{"compound": "InGa2N2As", "space_group": "P3m1", "system": "neutral N vacancy (next to 4 Ga), simulation box of 48 atoms", "method": "GGA-PBEsol", "remark": "doubtful: the moment doesn't fit the electron count, so bands are partly filled on this k-mesh", "total magnetic moment per cell [μB]": 0.553, "maximum spin magnetic moment on a single atom [μB]": 0.042}
{"compound": "ordered Ta0.25Nb0.75Au2", "space_group": "Immm", "method": "GGA-PBEsol", "theoretical VBM–CBM gap [eV]": 0.0}
{"compound": "ZrTaNb2", "space_group": "P4/mmm", "system": "W replacing Nb, doped with 12.5% tungsten", "method": "GGA-PBEsol", "D(E) averaged from about 0.4 eV below to about 0.4 eV above E_F [states/eV per atom]": 1.437}
{"compound": "Y2C electride", "method": "r²SCAN", "remark": "doubtful: the average over energy may be far from the value at the Fermi level itself, and can even change the other way", "D(E) averaged from about 0.2 eV below to about 0.2 eV above E_F [states/eV per atom]": 0.772}
{"compound": "NaSe", "space_group": "P63/mmc", "system": "Sb substituting for Se, 1 in 16", "method": "GGA-PBEsol", "total magnetic moment per cell [μB]": 0.988, "maximum spin magnetic moment on a single atom [μB]": 0.238}
{"compound": "ZrCuGe", "space_group": "Pnma", "system": "(0 0 1) facet, 14.6 Å slab", "method": "GGA-PBEsol", "specific surface energy [J m-2]": 2.3}
{"compound": "Ti3AuAl2", "space_group": "Cmmm", "system": "(0 1 0) facet, 5.9 Å slab", "method": "GGA-PBEsol", "theoretical VBM–CBM gap [eV]": 0.0}
{"compound": "Sc2Ta3C4", "space_group": "C2/m", "system": "neutral Ta vacancy (5-fold site), 27-atom supercell, elemental reference states", "method": "r2SCAN+SOC", "formation energy E_f [eV]": 5.5}